* bare (0001)-oriented ruthenium surface, C atom (bonded to 4 C; C-C 1.52 to 1.55 Å) of intact adsorbed 2,2,6,6-tetramethyl-3,5-heptanedione (enol), surface coverage 0.63 nm⁻²: PBEsol ΔSCF on r2SCAN+rVV10 geometries (remark: not checked against measurements) core-level C 1s binding-energy shift (relative to C bonded to 4 C in gaseous Hthd, 1.53, 1.53, 1.54 and 1.54 Å from its heavy neighbours, after adding the adsorbate-free surface's work function) -0.73 eV
* clean (-111)-oriented monoclinic HfO2 surface, C atom (bonded to 3 H and N; one of 3 alike) of intact adsorbed NMe3, surface coverage 0.76 nm⁻²: PBEsol ΔSCF on r2SCAN+rVV10 geometries (remark: not checked against measurements) core-level C 1s binding-energy shift (relative to C bonded to 3 H and N in gaseous NMe3) -0.09 eV